Simulation summary

When an Al_Pb center (site 1 of 2) in SnPb2MgTe4 [P2/m, #10] (1 out of 8) is calculated with DFT-PBEsol (remark: doubtful), the net spin magnetic moment per cell is 0.291 μB and the largest atomic spin magnetic moment is 0.062 μB. We ran DFT (LDA) on ZnScY2 [P4mm, #99] (remark: doubtful: it includes the strain energy of another functional's geometry) and found that its formation energy is -0.12 eV atom⁻¹. When Pt3Co8 [C2/m, #12] is calculated with DFT-PBEsol, the atomic volume is 11.8 A^3/atom. When the (110) surface of Hf2RhZn [P4/mmm] (4.6 Å film) is calculated with PBEsol+DMFT, the long-time d-shell moment in the paramagnet (maximum over sites) is 0.038 μB, the maximum instantaneous local moment of a d shell is 1.234 μB and the quasiparticle mass enhancement is 1.014. We ran DFT-PBEsol on Al2Ga4P3Sb3 [Cm, #8] and found that its formation energy is -0.22 eV atom⁻¹. When FeMnCaSi2 [I-4m2, #119] is calculated with MACE-MPA-0 (machine-learned potential), the formation energy is -0.46 eV atom⁻¹. We ran DFT-r2SCAN on a Fr_i^0 center in Fr2HCl [R-3m, #166] (28-atom host supercell, chemical potentials taken from the elemental phases) and found that its E_form is 2.31 eV. When AlCo2Ge [P4/mmm, #123] is calculated with DFT-HSE06, the density of electronic states g(E) within roughly 0.4 eV on either side of the Fermi level is 0.236 states/eV per atom. We ran AM05 on MgZnTe2 [Pmn21] and found that its formation energy is -0.53 eV atom⁻¹. When a Zr_Nb center in Al5Nb [C2/c, #15] (1 out of 6) is calculated with DFT-r2SCAN, the density of electronic states g(E) within roughly 0.4 eV on either side of the Fermi level is 0.353 states/eV per atom. We ran AM05 on In2Al3P5 [I-4m2] and found that its calculated largest gap near EF is 1.345 eV and its calculated gap between the highest occupied and lowest unoccupied levels is 1.345 eV. We ran DFT-PBEsol on a (100)-oriented film of CuAgW (~11 Å thick, outermost Ag replaced by Ru) and found that its electron work function is 4.77 eV. We ran DFT-r2SCAN on a Pt_Th^0 center in InPtTh [P-62m, #189] (27 atoms per supercell) and found that its density of electronic states g(E) within roughly 0.4 eV on either side of the Fermi level is 0.528 states/eV per atom. When RbBiF6 [R-3] is calculated with TM (remark: doubtful: it includes the strain energy of another functional's geometry), the formation energy is -2.29 eV atom⁻¹. We ran DFT (LDA) on In8IrO8 [I4/mmm, #139] and found that its density of electronic states g(E) within roughly 0.4 eV on either side of the Fermi level is 0.338 states/eV per atom and its largest atomic spin magnetic moment is 0.000 μB. When a H_i^0 center in L10 IrTa (supercell of 32 atoms, under tantalum-rich conditions) is calculated with r2SCAN+SOC, the E_form is 0.18 eV. We ran DFT-HSE06 on a (001)-oriented film of Ni2Co5 (approx. thickness: 11 Å, orientation: {210} (parent cubic basis)) (remark: doubtful: the run may have ended in a false, metastable or unconverged electronic or spin state) and found that its density of electronic states g(E) within roughly 0.2 eV on either side of the Fermi level is 0.222 states/eV per atom, its spin polarization near the Fermi level is -8.20 % and its largest atomic spin magnetic moment is 2.345 μB. We ran GW (G0W0 from HSE06) on a vanadium dopant on a Ge site in GeAs2Te4 [R-3m, #166] (1 out of 4) (remark: doubtful) and found that its calculated largest gap near EF is 0.415 eV and its calculated gap between the highest occupied and lowest unoccupied levels is 0.415 eV. When Al2IrO6 [P42/mnm, #136] is calculated with DFT-HSE06, the density of electronic states g(E) within roughly 0.4 eV on either side of the Fermi level is 0.208 states/eV per atom. When an As_Pd^0 center in Pd6Ba2GeAs [R-3m, #166] (30 atoms per supercell) is calculated with DFT-r2SCAN, the density of electronic states g(E) within roughly 0.4 eV on either side of the Fermi level is 0.349 states/eV per atom. When Zn2AuPdSr2 [Pmc21, #26] is calculated with optB88-vdW, the density of electronic states g(E) within roughly 0.4 eV on either side of the Fermi level is 0.505 states/eV per atom. When the Gd2B3C2(1 0 0) surface [Cmmm, #65] (8.5 Å slab) is calculated with DFT-PBEsol, the average nearest-neighbor distance is 1.771 angstrom, the slab thickness d between the centres of the outermost atoms is 6.808 angstrom and the shortest interatomic contact is 1.442 angstrom. We ran HISS on Rh9BiP5 [P1] (close pair) and found that its density of electronic states g(E) within roughly 0.4 eV on either side of the Fermi level is 0.271 states/eV per atom. We ran AM05 on a V_Te^0 center (site 2 of 3) in a sheet of ordered Sb2Se0.5Te2.5 (20-atom host supercell, chemical potentials taken from the elemental phases) (remark: doubtful: it includes the strain energy of another functional's geometry) and found that its E_form is 1.26 eV.